ZnI2 [R-3m]
functional: rVV10
mass density: 5.403 g/cm3
average nearest-neighbour interatomic distance: 2.890 angstrom
a-axis lattice constant: 4.106 angstrom
c-axis lattice parameter: 40.32 angstrom
avg. NN distance at the Zn site (6 neighbors): 2.890 angstrom
measured: ZnI2 (I41/acd): density = 4.7 g/cm³

Mn2Fe5Pd [Imm2]
functional: PBEsol
remark: not the ground state
near-Fermi-level density of states (DOS, window half-width ≈ 0.2 eV): 1.139 states/eV per atom
spin polarization ratio near the Fermi energy: -4.99 %
largest single-site spin moment (m_max): 2.224 Bohr magnetons

HfMoSn2Se8 [C2/m], -2.25% biaxial strain parallel to (010)
functional: HSE06
largest single-site spin moment (m_max): 1.730 Bohr magnetons

V8Pt [I4/mmm]
functional: SevenNet-l3i5 (machine-learned potential)
lowest Γ-point phonon frequency excluding acoustic modes (imaginary reported as negative): 78.79 1/cm

La3CuTiSe7 [P63]
functional: r²SCANh
calculated minimum direct band gap: 2.277 eV

Cs2HfO3 [Cmcm]
functional: HSE06
calculated minimum direct band gap: 5.477 eV

C4H20Cl6Ir2O6 [P-1], at a pressure of 4 GPa
functional: HSE06+D3
calculated electronic band gap: 3.76 eV

YPt2B2C [I4/mmm], -1% axial strain in the [001] direction
functional: HSE06
calculated electronic band gap: 0.00 eV
measured: unstrained YPt2B2C (LuNi2B2C type, I4/mmm): band gap = 0 eV (a metal, no gap)